A thin (0001)-oriented layer of Mn<sub>3</sub>Ir (roughly 8 Å in thickness, outermost Mn sites occupied by Al) was studied in LDA, where its mean distance to the nearest neighbour equals 2.437 Å, its height between the outermost atoms equals 6.391 Å and its distance from a replaced site to the nearest atom of the rest of the film equals 2.543 Å. Hg<sub>2</sub>SSe(010) [Cm, no. 8] (d<sub>slab</sub> = 10.6 Å) was studied in PBEsol, where its mean distance to the nearest neighbour equals 2.528 Å, its distance between the film's outermost nuclei equals 8.955 Å and its shortest distance between two atoms equals 2.381 Å. Within PBEsol, ZrNiSi<sub>2</sub>(100) [Pmn2<sub>1</sub>, no. 31] (d<sub>slab</sub> = 3.8 Å) is found to have a mean distance to the nearest neighbour of 2.401 Å, a distance between the film's outermost nuclei of 2.284 Å and a shortest distance between two atoms of 2.281 Å. A freestanding sheet of rhombohedral bismuth selenide (3-layer-thick film) was studied in PBE+D3(BJ), where its mean distance to the nearest neighbour equals 2.902 Å, its height between the outermost atoms equals 26.03 Å and its mean spacing of the layers equals 9.512 Å.